Calculated properties

1. the gas-phase dissociation SiMe2(iPr) → SiMe(iPr) + CH3: ωB97M-V//ωB97X-D3(BJ) (remark: not checked against measurements) BDE(0 K) 2.61 eV
2. the gas-phase dissociation Sn(OH)3 → Sn(OH)2 + OH: ωB97M-V//ωB97X-D3(BJ) (remark: not checked against measurements) BDE(0 K) 1.76 eV
3. the gas-phase dissociation BCl2(NHMe) → BCl(NHMe) + Cl: PBE0-D3(BJ)//ωB97X-D3(BJ) (remark: not checked against measurements) BDE(0 K) 5.11 eV
4. gas-phase dissociation ZrF4(OMe2) → ZrF3(OMe2) + F: r2SCAN-D4//ωB97X-D3(BJ) (remark: not checked against measurements) BDE(0 K) 6.76 eV
5. the gas-phase dissociation InS → In + S: CCSD(T)//ωB97X-D3(BJ) (remark: not checked against measurements) BDE(0 K) 2.99 eV
6. the gas-phase dissociation In(allyl)Me2 → InMe2 + allyl: B2GP-PLYP-D3(BJ)//ωB97X-D3(BJ) (remark: not checked against measurements) BDE(0 K) 2.09 eV
7. cleavage of the MoOBr–O bond in gas-phase MoO$_2$Br: r2SCAN-D4//ωB97X-D3(BJ) (remark: not checked against measurements) BDE(0 K) 6.47 eV
8. the gas-phase dissociation ZnCl(OPh) → Zn(OPh) + Cl: ωB97M-V//ωB97X-D3(BJ) (remark: not checked against measurements) BDE(0 K) 4.46 eV
9. the gas-phase dissociation CoMe(CO)3 → CoMe(CO)2 + CO: ωB97M-V//ωB97X-D3(BJ) (remark: not checked against measurements; the double hybrid and the other functionals disagree; a ground state's spin is unsure) BDE(0 K) 0.78 eV
10. cleavage of the SeOBr–Br bond in gas-phase SeOBr$_2$: B2GP-PLYP-D3(BJ)//ωB97X-D3(BJ) (remark: not checked against measurements) BDE(0 K) 1.70 eV
11. the gas-phase dissociation Cu(acac)(CNMe) → Cu(CNMe) + acac, CNMe: methyl isocyanide, acac: acetylacetonato: PBE0-D3(BJ)//ωB97X-D3(BJ) (remark: not checked against measurements) BDE(0 K) 4.35 eV
12. gas-phase dissociation CF3CF=CH2 → CF3 + CH2=CF, parent molecule: 2,3,3,3-tetrafluoropropene: B2GP-PLYP-D3(BJ)//ωB97X-D3(BJ) (remark: not checked against measurements) BDE(0 K) 4.50 eV
13. vapor-phase WF$_5$(NCO) splitting into neutral WF$_5$ and NCO fragments: PBE0-D3(BJ)//ωB97X-D3(BJ) (remark: not checked against measurements) BDE(0 K) 3.78 eV
14. the gas-phase dissociation Cu(nacnac)(CO) → Cu(CO) + nacnac, nacnac: N,N'-dimethyl-2,4-pentanediiminato: ωB97M-V//ωB97X-D3(BJ) (remark: not checked against measurements) BDE(0 K) 4.39 eV
15. gas-phase dissociation Ti(OEt)3 → Ti(OEt)2 + OEt: B2GP-PLYP-D3(BJ)//ωB97X-D3(BJ) (remark: not checked against measurements; a structure keeps a stray imaginary mode) BDE(0 K) 4.65 eV
16. gas-phase dissociation GeMe2(vinyl) → GeMe2 + C2H3: PBE0-D3(BJ)//ωB97X-D3(BJ) (remark: not checked against measurements; a structure keeps a stray imaginary mode) BDE(0 K) 2.52 eV
17. gas-phase dissociation BMe2(StBu) → BMe2 + StBu: PBE0-D3(BJ)//ωB97X-D3(BJ) (remark: not checked against measurements) BDE(0 K) 4.41 eV
18. vapor-phase SeO(OH) splitting into neutral SeO and OH fragments: PBE0-D3(BJ)//ωB97X-D3(BJ) (remark: not checked against measurements) BDE(0 K) 2.55 eV
19. cleavage of the AlH(AsH$_3$)–H bond in gas-phase AlH$_2$(AsH$_3$): PBE0-D3(BJ)//ωB97X-D3(BJ) (remark: not checked against measurements) BDE(0 K) 2.35 eV
20. gas-phase dissociation Mn(EtCp)2 → Mn(EtCp) + EtCp: r2SCAN-D4//ωB97X-D3(BJ) (remark: not checked against measurements; a ground state's spin is unsure) BDE(0 K) 2.97 eV
21. gas-phase dissociation InH2(NHMe) → InH2 + NHMe: B2GP-PLYP-D3(BJ)//ωB97X-D3(BJ) (remark: not checked against measurements) BDE(0 K) 3.00 eV
22. gas-phase dissociation PtMe3 → PtMe2 + CH3: ωB97M-V//ωB97X-D3(BJ) (remark: not checked against measurements) BDE(0 K) 1.30 eV
23. gas-phase dissociation tBuSH → (CH3)2CSH + CH3, parent molecule: tert-butanethiol: ωB97M-V//ωB97X-D3(BJ) (remark: not checked against measurements) BDE(0 K) 3.51 eV
24. cleavage of the MoF(OH)–F bond in gas-phase MoF$_2$(OH): CCSD(T)//ωB97X-D3(BJ) (remark: not checked against measurements) BDE(0 K) 5.47 eV
25. cleavage of the SiFBr$_2$–Br bond in gas-phase SiFBr$_3$: PBE0-D3(BJ)//ωB97X-D3(BJ) (remark: not checked against measurements) BDE(0 K) 3.85 eV
26. the gas-phase dissociation GaMe(NHtBu) → GaMe + NHtBu: r2SCAN-D4//ωB97X-D3(BJ) (remark: not checked against measurements) BDE(0 K) 1.92 eV
27. gas-phase dissociation FeCpCl(CO) → FeCpCl + CO: B2GP-PLYP-D3(BJ)//ωB97X-D3(BJ) (remark: not checked against measurements; a ground state's spin is unsure) BDE(0 K) 0.32 eV
28. cleavage of the ZrF$_3$(C$_2$H$_4$)–F bond in gas-phase ZrF$_4$(C$_2$H$_4$): r2SCAN-D4//ωB97X-D3(BJ) (remark: not checked against measurements) BDE(0 K) 5.85 eV
29. V + OH dissociation channel of the isolated V(OH) molecule: ωB97M-V//ωB97X-D3(BJ) (remark: not checked against measurements; a ground state's spin is unsure) BDE(0 K) 4.30 eV
30. gas-phase dissociation Htriaz → (CH3)2CHNNNH + iPr, parent molecule: 1,3-diisopropyltriazene: PBE0-D3(BJ)//ωB97X-D3(BJ) (remark: not checked against measurements) BDE(0 K) 3.04 eV
31. cleavage of the RhOCl–Cl bond in gas-phase RhOCl$_2$: r2SCAN-D4//ωB97X-D3(BJ) (remark: not checked against measurements) BDE(0 K) 3.21 eV
32. gas-phase dissociation Hf(MeCp)2(OMe) → Hf(MeCp)2 + OCH3: ωB97M-V//ωB97X-D3(BJ) (remark: not checked against measurements; a ground state's spin is unsure) BDE(0 K) 5.12 eV